Simulation summary

formula & space group & case & theory & electron work function [eV] \\
\hline
Ba2Rh2Sn & C2/c & (20-1) surface & r2SCAN+rVV10 & 2.7 \\
NaAg$_4$Ga$_2$ & P4$_2$/mnm & (100)-oriented surface & r2SCAN & 3.3 \\
L12 NiPt$_3$ & Pm$\bar{3}$m & (211)-oriented surface & r2SCAN & 5.2 \\
Ni$_7$PtGe$_8$ & P$\bar{1}$ & (02$\bar{1}$)-oriented surface, spin-paired calculation & r2SCAN & 4.9 \\